PBEsol on HSE06 bands + SOC gives HgMgO2 (space group R-3m) a directionally averaged electron mobility at room temperature of 139.4 cm²/Vs, a basal-plane component of the electron mobility tensor at room temperature of 177.0 cm²/Vs and a mobility of electrons parallel to the c axis at room temperature of 64.30 cm²/Vs.

r2SCAN gives GaIn2AlS2Se4 (space group P1) a hole effective mass (harmonic mean over directions) of 1.259 mₑ, a highest phonon frequency at q = 0 for the cell used in the calculation of 482.2 cm^-1 and an enthalpy of mixing ΔH_mix from the Cc end members InGaSSe2 and AlInSSe2 of 0.497 meV atom⁻¹.

HSE06 gives V3C4 (space group Immm) (using the V3B4 cell parameters) an average DOS within approximately ±0.2 eV of the Fermi level of 0.354 states/eV per atom.

optB88-vdW gives Ga3In2As4Sb (space group I-4m2) (remark: doubtful: it includes the strain energy of another functional's geometry) a formation energy per atom of -0.21 eV/atom.

PBE0 predicts that Hg2Zn2S3Te (space group P3m1) has a calculated E_g^dir of 0.593 eV.

HSEsol predicts that YBa2O4 (space group I4/mmm) (using the Ba2InO4 cell parameters) has a calculated band-gap energy of 0.00 eV.

As measured, CdSe (P63mc) has a band gap of 1.74 eV (hexagonal). GW (G0W0@PBE) gives wurtzite cadmium selenide (space group P6_3mc) a calculated E_g^dir of 1.309 eV.

PET-OMat-S (machine-learned potential) predicts that Ti4Ag (space group I4/mmm) has a lowest zone-center optical phonon frequency (negative if imaginary) of 91.95 cm^-1.